Relaxed structures from a DFT study of the reaction Ni(CH2CHCH2)(Cp)* → Ni(Cp)* + CH2CHCH2* on Si-terminated NiSi2(111) precovered with 5.2 H per nm²

They can include metastable forms and reference structures, such as a clean host or a free molecule. Learned potentials proposed many of the starting structures, and made any amorphous part.

A slab (H6Ni36Si72), relaxed in rev-vdW-DF2 with the first 54 atoms held:
114
Lattice="11.5344 0 0 -5.7672 9.9891 0 0 0 30" pbc="T T F"
Si 0 2.22 6
Si 3.845 2.22 6
Si 7.69 2.22 6
Si -1.922 5.55 6
Si 1.922 5.55 6
Si 5.767 5.55 6
Si -3.845 8.879 6
Si 0 8.879 6
Si 3.845 8.879 6
Ni 1.922 1.11 6.785
Ni 5.767 1.11 6.785
Ni 9.612 1.11 6.785
Ni 0 4.44 6.785
Ni 3.845 4.44 6.785
Ni 7.69 4.44 6.785
Ni -1.922 7.769 6.785
Ni 1.922 7.769 6.785
Ni 5.767 7.769 6.785
Si 0 0 7.57
Si 3.845 0 7.57
Si 7.69 0 7.57
Si -1.922 3.33 7.57
Si 1.922 3.33 7.57
Si 5.767 3.33 7.57
Si -3.845 6.659 7.57
Si 0 6.659 7.57
Si 3.845 6.659 7.57
Si 1.922 1.11 9.139
Si 5.767 1.11 9.139
Si 9.612 1.11 9.139
Si 0 4.44 9.139
Si 3.845 4.44 9.139
Si 7.69 4.44 9.139
Si -1.922 7.769 9.139
Si 1.922 7.769 9.139
Si 5.767 7.769 9.139
Ni 0 0 9.924
Ni 3.845 0 9.924
Ni 7.69 0 9.924
Ni -1.922 3.33 9.924
Ni 1.922 3.33 9.924
Ni 5.767 3.33 9.924
Ni -3.845 6.659 9.924
Ni 0 6.659 9.924
Ni 3.845 6.659 9.924
Si 0 2.22 10.709
Si 3.845 2.22 10.709
Si 7.69 2.22 10.709
Si -1.922 5.55 10.709
Si 1.922 5.55 10.709
Si 5.767 5.55 10.709
Si -3.845 8.879 10.709
Si 0 8.879 10.709
Si 3.845 8.879 10.709
Si -1.89 3.316 12.281
Si 1.952 3.321 12.27
Si 5.796 3.309 12.27
Si -3.812 6.639 12.292
Si 0.027 6.643 12.296
Si 3.88 6.639 12.278
Si -5.733 9.973 12.29
Si -1.892 9.969 12.289
Si 1.956 9.976 12.285
Ni 0.038 2.213 13.04
Ni 3.872 2.207 13.025
Ni 1.966 5.533 13.045
Ni 3.877 8.856 13.037
Ni 7.719 2.213 13.051
Ni -1.899 5.516 13.077
Ni 5.802 5.512 13.05
Ni -3.812 8.86 13.073
Ni 0.043 8.876 13.055
Si 1.958 1.097 13.811
Si 5.798 1.103 13.826
Si 9.652 1.09 13.786
Si 0.048 4.424 13.844
Si 1.962 7.75 13.845
Si 5.796 7.739 13.811
Si -1.877 7.75 13.809
Si 3.878 4.418 13.861
Si 7.722 4.419 13.873
Si 3.863 2.184 15.408
Si 1.998 5.523 15.438
Si 5.813 5.509 15.438
Si 0.054 2.197 15.471
Si 7.743 2.196 15.459
Si -1.855 5.513 15.514
Si -3.781 8.854 15.527
Si 0.08 8.873 15.495
Si 3.904 8.854 15.473
Ni 9.663 1.085 16.027
Ni 1.967 1.089 16.076
Ni 5.816 1.126 16.094
Ni 0.089 4.42 16.123
Ni -1.83 7.744 16.061
Ni 1.993 7.734 16.126
Ni 5.818 7.722 16.069
Ni 3.916 4.399 16.17
Ni 7.741 4.413 16.188
Si -1.826 3.274 16.914
Si 1.985 3.281 16.906
Si 5.777 3.258 16.93
Si 0.066 6.64 16.909
Si 3.918 6.645 16.916
Si -3.766 6.676 16.9
Si -5.727 9.96 16.904
Si -1.864 9.966 16.91
Si 1.989 9.981 16.917
H 7.081 4.043 17.653
H 7.725 0.007 18.421
H -1.84 3.284 18.417
H -3.732 6.728 18.401
H -5.706 9.933 18.408
H -1.91 9.895 18.412
